Simulation summary

## FeCo3 [#65], ε_biax = +2.4% in the (001) plane, all other strains zero
DFT (LDA) results
net magnetic moment: 1.59 μB/atom